DFT results

## AlAg$_{6}$Ni (P4/mmm, #123)
MACE-MPA-0 (machine-learned potential) results
bulk modulus: 91 GPa

## Pt$_{3}$Pd$_{9}$Hf$_{2}$Sc$_{2}$ (Fmm2, #42)
PET-OMat-S (machine-learned potential) results
remark: without LO-TO splitting
highest zone-center phonon frequency: 219 cm⁻¹